Calculated properties

| Crystal | Functional | Remark | Result |
|---|---|---|---|
| film of fcc Ag (110) on perovskite NdScO3 (001) | r2SCAN+rVV10 with HSE06 band edges | this method failed a lab check: a barrier's change between two metals on one substrate; 4f levels left out | electron Schottky barrier 3.42 eV; hole Schottky barrier 2.70 eV |
| single-layer GeS/TiC (100) interface | r2SCAN+rVV10 with HSE06 band edges | the sheet didn't stay whole; this method failed a lab check: a barrier's change between two contacts, against spectra | electron Schottky barrier 1.91 eV; hole Schottky barrier 0.490 eV |
| film of fcc Au (110) on orthorhombic Sr3GeO (100) | r2SCAN+rVV10 with HSE06 band edges | this method failed a lab check: a barrier's change between two metals on one substrate | electron Schottky barrier 0.695 eV; hole Schottky barrier -0.0378 eV |
| single-layer WSi2N4/Ag (110) interface | r2SCAN+rVV10 with HSE06 band edges | this method failed a lab check: a barrier's change between two contacts, against spectra | electron Schottky barrier 0.525 eV; hole Schottky barrier 2.17 eV |
| Pm-3m LaB6(111) on P63/mmc InGaO3(0001) | r2SCAN+rVV10 with HSE06 band edges | this method failed a lab check: a barrier's change between two metals on one substrate | electron Schottky barrier -0.398 eV; hole Schottky barrier 3.69 eV |
| film of monoclinic ZrTe3 (10-1) on orthorhombic Sb2S3 (100) | r2SCAN+rVV10 with HSE06 band edges | this method failed a lab check: a barrier's change between two metals on one substrate | electron Schottky barrier 0.452 eV; hole Schottky barrier 1.33 eV |
| amorphous Hf0.7Sc0.3O1.85 gate dielectric on GaN | r2SCAN with hybrid band edges | a learned potential made the glass; this method failed a lab check: barrier for electrons | conduction band offset (CBO, barrier for electrons) 1.94 eV |
| single-layer GaTe/Zn (0001) interface | r2SCAN+rVV10 with HSE06 band edges | this method failed a lab check: a barrier's change between two contacts, against spectra | electron Schottky barrier 0.683 eV; hole Schottky barrier 1.44 eV |
| P213 RhSi(100) on F-43m AlSb(110) | r2SCAN+rVV10 with HSE06 band edges | this method failed a lab check: a barrier's change between two metals on one substrate | electron Schottky barrier 1.07 eV; hole Schottky barrier 0.484 eV |
| film of fcc Cu (100) on hexagonal SrAs (10-10) | r2SCAN+rVV10 with HSE06 band edges | this method failed a lab check: a barrier's change between two metals on one substrate | electron Schottky barrier 0.0570 eV; hole Schottky barrier 0.514 eV |
| film of body-centered tetragonal In (110) on cubic Rb3AuO (110) | r2SCAN+rVV10 with HSE06 band edges | this method failed a lab check: a barrier's change between two metals on one substrate | electron Schottky barrier 0.101 eV; hole Schottky barrier 0.872 eV |
| Sc (0001)/CaF2 (111) | r2SCAN+rVV10 with HSE06 band edges | - | electron Schottky barrier 1.95 eV |
| InAs (001) with an Ag overlayer | r2SCAN with HSE06 band edges | this method failed a lab check: a barrier's change between two contacts on one III–V crystal; this method failed a lab check: a barrier's change between two nitrides or other such compounds on Si or Ge | electron Schottky barrier -0.361 eV; hole Schottky barrier 0.610 eV |
| film of cubic TiN (100) on cubic ZnSe2 (100) | r2SCAN+rVV10 with HSE06 band edges | this method failed a lab check: a barrier's change between two metals on one substrate | electron Schottky barrier 0.501 eV; hole Schottky barrier 1.15 eV |
| Fm-3m Au(100) on Pm-3m RbCaF3(100) | r2SCAN+rVV10 with HSE06 band edges | this method failed a lab check: a barrier's change between two metals on one substrate | electron Schottky barrier 4.76 eV; hole Schottky barrier 3.95 eV |
| Ti2AlC on Ga2AsSb(110) | r2SCAN with HSE06 band edges | this method failed a lab check: a barrier's change between two contacts on one III–V crystal; this method failed a lab check: a barrier's change between two nitrides or other such compounds on Si or Ge | electron Schottky barrier 0.0134 eV; hole Schottky barrier 0.398 eV |